1. FeGa₅Ta (space group P4/mmm, no. 123): optPBE-vdW (remark: doubtful: the k-mesh, or the interpolation on it, may be too coarse) density of states within about 0.2 eV of the Fermi level 0.512 states/eV per atom
2. W2Ru5Al (space group Amm2), on the lattice of W2Ru5Co: PBEsol elastic Debye temperature 403.4 K
3. FeO₆Pb₂Zn (space group R3, no. 146), +3% uniaxial strain along [0001]: r2SCAN mean transverse strain -0.935 %
4. Al₆Ni₅ (space group Immm, no. 71): HSE06 (remark: doubtful: it includes the strain energy of another functional's geometry) energy of formation -0.69 eV per atom
5. C₄TiZr₄ (space group I4/m, no. 87): PET-OMat-S (machine-learned potential) energy of formation -0.83 eV per atom
6. Fe₇TaZr (space group Cm, no. 8): MACE-MPA-0 (machine-learned potential) bulk modulus 171 GPa
7. BiCs₄O₅Sb (space group Cm, no. 8): HSE06+BSE binding energy of the lowest direct exciton 1.266 eV, energy of the lowest bright exciton 2.584 eV
8. LaRuFeSi2 (space group I-4m2): PBEsol energy of formation -0.76 eV per atom